Compound; Case; Method; Reaction barrier referenced to the separately adsorbed reactants [eV]
the reaction MoO2(acac)2* + O* → MoO2(CH3C(O)CC(CH3)O)(acac)* + OH* on Mo(110) precovered with 9.1 O per nm²; 1.75 nm² cell, acac: acetylacetonate; RPBE//rev-vdW-DF2; 1.79